Computed values

Calculations on Mg5GeBr12 (No. 12) with HSE06 hybrid DFT yield a computed band-gap energy (incl. SOC) of 4.19 eV.
With r2SCAN meta-GGA, we obtain for Mg3PtIn3 (No. 194) a computed band-gap energy (incl. SOC) of 0.00 eV.